Simulation summary

- Cu2Ni3S4 [C2, monoclinic]: r²SCAN+rVV10 formation energy -0.33 eV/atom
- TiNbSn2 [Pm, monoclinic]: DFT (r2SCAN) volume 20.3 Å³/atom
- Ni2CoMoO6 [Pna21, orthorhombic]: r²SCAN+U volume 10.8 Å³/atom
- Sr2HfS3 [P63/mmc]: the RPA on the bulk modulus (on r²SCAN's orbitals) bulk modulus by the RPA 81 GPa
- Hf2SnO5 [P-1, triclinic]: r²SCAN+rVV10 calculated band gap 0.06 eV
- MnFe3In4O12 [Pmmn, orthorhombic]: r²SCAN+U net magnetic moment 0.00 μB/atom
- CaNiPd6 [Fm-3m, cubic]: DFT (r2SCAN) formation energy -0.22 eV/atom
- Hf2NbFe [P-3m1, trigonal]: PET-OMat, harmonic, on a structure that the potential relaxed and DFT didn't lowest optical phonon at Γ (negative if imaginary) by a learned potential 9 cm⁻¹, highest phonon at Γ without the LO shift by a learned potential 328 cm⁻¹, lowest phonon among the waves that double the cell (negative if imaginary) by a learned potential 4 cm⁻¹, most imaginary phonon (negative, or 0 if there is none) by a learned potential 0 cm⁻¹, top of the phonon spectrum by a learned potential 328 cm⁻¹, mean phonon frequency by a learned potential 136 cm⁻¹
- CuIrO3 [P21212, orthorhombic]: DFT (r2SCAN) formation energy -0.71 eV/atom
- (10-13)-oriented CaAuSb surface [P63/mmc, hexagonal]: r²SCAN+rVV10 work function 3.29 eV
- Ni3Si4O10(O2)2 [P-1, triclinic]: r²SCAN+U net magnetic moment 0.00 μB/atom
- FeRuAl2 [P4/mmm]: DFT (r2SCAN) density 6.70 g/cm³, cohesive energy 5.00 eV/atom, states at Fermi level 0.412 per eV per atom
- HfTi2O5 [Cc, monoclinic]: r²SCAN+U formation energy -3.40 eV/atom
- M-type CaFe12O19: r²SCAN+U largest atomic moment 3.96 μB, magnetisation 0.68 T, lead of parallel spins over the best other order -236 meV per magnetic atom
- Er2LuC2 [P3m1, trigonal]: DFT (r2SCAN) (remark: 4f moments left out) net magnetic moment 0.00 μB/atom
- SrMn2As2 [I4/mmm, tetragonal]: r²SCANh volume 22.4 Å³/atom